Computed values

When a Zn atom (bonded to 4 O; 3.16 Å from the defect) at interstitial H (charge -1; as a hydroxyl; nearest metals Zn at 2.4 Å, Zn at 2.5 Å, Ga at 2.5 Å, Zn at 2.9 Å and Zn at 3.1 Å) in amorphous InGaZnO4 (cooled at 270 K/ps) is calculated with r²SCAN (remark: such values missed their lab check; a learned potential made the glass; metals trap two of the electrons, and in HSE06 such forms are almost never as stable as charge +1), the QCC C_Q for Zn-67 is 13.2 MHz and the asymmetry parameter η of the electric field gradient tensor is 0.64.
When In at the coincidence interface of Cu(111) with N-terminated WC-type TaN(0001) (one solute atom per 0.66 nm², matched at 4:3 surface cells, rotated by 30°, TaN strained by -0.6% and -0.6%) is calculated with r²SCAN (remark: not checked against measurements; an idealized interface, with no sites tried inside the TaN), the minimum segregation energy over all sites, relative to a substitutional site in bulk Cu (negative if bound) is 0.01 eV.
We ran r2SCAN ΔSCF on r2SCAN+rVV10 geometries on a C atom (bonded to 3 H and N; one of 5 alike) of intact adsorbed HfCp(NMe2)3 on bare, unpassivated (-111) surface of the monoclinic polymorph of ZrO2 (coverage 0.75 per nm²) (remark: not checked against measurements) and found that its ΔEB(C 1s) relative to C bound to one N and 3 H in gaseous (C5H5)Hf[N(CH3)2]3 is -0.50 eV, its initial-state term of the carbon 1s core-level shift (CLS), taking carbon bonded to 3 H and N in an isolated (C₅H₅)Hf[N(CH₃)₂]₃ molecule as zero is 0.70 eV and its relaxation contribution to the C 1s XPS chemical shift relative to carbon bonded to 3 H and one N in gas-phase tris(dimethylamido)cyclopentadienylhafnium is -1.20 eV.
We ran LC-ωPBE-D3(BJ)/SMD//B3LYP-D4 on the transformation of Zr(OH)3(NHZr(OH)3) into Zr(OH)3(NH2) and Zr(OH)4 by reaction with H2O under aqueous conditions (undissociated molecules at 1 mol/L in pure water, no explicit solvent) (remark: checked against only a few measurements) and found that its ΔG at 25 °C is -73.9 kJ mol⁻¹.
When O2* → 2 O* on the Si-terminated (112) surface of tetragonal MoSi2 with 12.1 preadsorbed O atoms per nm² (1.24 nm² cell) is calculated with RPBE//rev-vdW-DF2 (remark: the surface itself rearranges; the layer rearranges into a higher form than its reference, and a lower one may exist; the layer has a lower arrangement that the search missed; may include a further rebuilding of the surface; the path may rise further; only an estimate, as no saddle converged), the reverse barrier referenced to the products adsorbed separately is 4.02 eV.
When Si-doped β-Ga2O3 (C2/m, 8.33% of Ga sites substituted, 3.2×10²¹ cm⁻³) (periodic array of neutral dopants, site beside 4 O, at the undoped r2SCAN lattice, no spin-orbit coupling) is calculated with LAK on r2SCAN geometries (remark: not checked against measurements), the height of the Fermi level above the conduction band bottom in the undoped crystal with the same free-electron density and a uniform neutralising background is 1.889 eV.
We ran HSE06-D3(BJ)//r2SCAN+rVV10 on the reaction Mo(NtBu)2(NMe2)2 → Mo(NtBu)2(NMe2)* + NMe2* (Mo(NtBu)2(NMe2)2 = bis(tert-butylimido)bis(dimethylamido)molybdenum) on a-TiO2 with an OH site density of 4.1 sites/nm² (1.46 nm² cell) (remark: not checked against measurements; one patch of a glass that a learned potential made) and found that its adsorbed-product state energy with respect to the isolated reactants is -1.74 eV.
When adsorbed HBr on clean TiN(100) (coverage 0.86 per nm², reacted: split into Br (on Ti) and H (on Ti), 1 Br-H bond opened) is calculated with vdW-DF2 (remark: the same calculation in r2SCAN+rVV10 missed its lab check; other products may be lower), the energy of reactive adsorption from the gas phase, negative for exothermic adsorption is -1.78 eV.